Calculated properties

PBEsol predicts that Mg2YAu2 [I4/mmm] has a lowest optical phonon at the zone centre (negative if imaginary) of 66.45 cm⁻¹. r2SCAN gives tetragonal MoPt₄ [I4/m, tetragonal] a lattice constant a of 6.241 Å, a lattice constant c of 3.911 Å, a density of 19.11 g/cm³, a mean distance to the nearest neighbour of 2.747 Å and a mean distance from Mo to its 12 nearest neighbours of 2.771 Å. PET-OMAD-S (machine-learned potential) gives cubic KNa₂GaH₆ [Fm3̄m, cubic] a highest zone-centre vibration of the computed cell of 1528 cm⁻¹. r2SCAN predicts that a neutral Co-on-Ge antisite (Co_Ge) (next to 3 Co, 2 Ge and 6 Pd) in hexagonal PdCoGe [P6̄2m, hexagonal] (calculated in a cell of 27 atoms) (remark: not the ground state) has a mean outward shift of the defect site's first shell of neighbours of -0.044 Å and a largest shift of a host atom of 0.189 Å.